Calculated properties

amorphous In-Ga oxide (In:Ga = 1:2), Ga atom (bonded to 4 O at 1.80 to 1.91 Å) (the 3rd highest in coupling of 3 such), defect-free, quenched sample 7 by LAK on r²SCAN geometries (remark: such values missed their lab check; a learned potential made the glass; the sign means little, as η is near 1) → ⁷¹Ga quadrupole coupling C_Q (eQV_zz/h) -19.0 MHz
amorphous Ga-Zn oxide (Ga:Zn = 2:1), Ga atom (neighbours O at 1.84, 1.90, 2.04 and 2.18 Å; H at 1.55 Å; nearest metal Ga at 2.85 Å; 1.55 Å from the defect) at an O vacancy holding one H (charge -1; as H on metal; the missing O was bonded to 3 Ga; nearest metals Ga at 1.7 Å, Ga at 1.8 Å, Ga at 2.2 Å, Zn at 2.9 Å and Ga at 3.1 Å) by HSE06 on r²SCAN geometries (remark: such values missed their lab check; a learned potential made the glass; metals trap two of the electrons) → ⁷¹Ga quadrupole coupling C_Q (eQV_zz/h) 26.1 MHz, asymmetry parameter of the nuclear quadrupole interaction 0.45
amorphous Ga-Zn oxide (Ga:Zn = 5:1), Ga atom (bonded to 4 O at 1.81 to 1.85 Å) (the 2nd highest in coupling of 3 such), defect-free, quenched sample 6 by r²SCAN with semicore states (remark: such values missed their lab check; a learned potential made the glass) → ⁷¹Ga quadrupole coupling C_Q (eQV_zz/h) -8.3 MHz
amorphous In-Ga oxide (In:Ga = 1:5), Ga atom (bonded to 5 O; to 4 O without the defect; 2.76 Å from the defect) at an O vacancy (charge +2; the missing O was bonded to 3 Ga; nearest metals Ga at 1.9 Å, Ga at 2.2 Å, Ga at 2.8 Å, Ga at 3.0 Å and Ga at 3.3 Å) by LAK on r²SCAN geometries (remark: such values missed their lab check; a learned potential made the glass; includes a lasting rearrangement of the glass) → ⁷¹Ga quadrupole coupling C_Q (eQV_zz/h) 27.7 MHz
In-Ga-Zn oxide (amorphous, 3:2:1 metal atomic ratio), Ga atom (bonded to 4 O; 3.48 Å from the defect) at an O vacancy (charge 0; the missing O was bonded to 1 In, 1 Ga and 1 Zn; nearest metals Zn at 1.5 Å, Ga at 1.7 Å, In at 2.5 Å, In at 3.1 Å and Ga at 3.4 Å) by r2SCAN meta-GGA (remark: such values missed their lab check; a learned potential made the glass; the sign means little, as η is near 1) → ⁷¹Ga quadrupole coupling C_Q (eQV_zz/h) -22.8 MHz, asymmetry parameter of the nuclear quadrupole interaction 0.98
amorphous Ga2O3, Ga atom (bonded to 4 O at 1.83 to 1.85 Å), defect-free, quenched sample 6 by r²SCAN with semicore states (remark: such values missed their lab check; a learned potential made the glass; the sign means little, as η is near 1) → ⁷¹Ga quadrupole coupling C_Q (eQV_zz/h) -15.0 MHz
non-crystalline Ga-Zn oxide of metal composition Ga:Zn = 1:1, Ga atom (bonded to 6 O; 2.73 Å from the defect) at interstitial H (charge +1; as a hydroxyl; nearest metals Ga at 2.3 Å, Ga at 2.3 Å, Zn at 2.4 Å, Ga at 2.7 Å and Zn at 3.0 Å) by LAK on r²SCAN geometries (remark: such values missed their lab check; a learned potential made the glass; includes a lasting rearrangement of the glass) → ⁷¹Ga quadrupole coupling C_Q (eQV_zz/h) 10.1 MHz
In-Ga-Zn oxide (amorphous, 2:3:1 metal atomic ratio), Ga atom (bonded to 4 O at 1.81 to 1.89 Å), defect-free quenched configuration #6 by LAK on r²SCAN geometries (remark: such values missed their lab check; a learned potential made the glass) → ⁷¹Ga quadrupole coupling C_Q (eQV_zz/h) -22.3 MHz
In-Ga-Zn oxide (amorphous, 1:4:1 metal atomic ratio), Ga atom (bonded to 5 O; 3.58 Å from the defect) at an O vacancy holding one H (charge -1; as H on metal; the missing O was bonded to 1 In, 2 Ga and 1 Zn; nearest metals Zn at 2.1 Å, In at 2.2 Å, Ga at 2.2 Å, Ga at 2.8 Å and Zn at 3.1 Å) by r2SCAN meta-GGA (remark: such values missed their lab check; a learned potential made the glass; it may ionize in a larger cell; metals trap two of the electrons, and in HSE06 such forms are almost never as stable as charge +1) → ⁷¹Ga quadrupole coupling C_Q (eQV_zz/h) -11.1 MHz, asymmetry parameter of the nuclear quadrupole interaction 0.58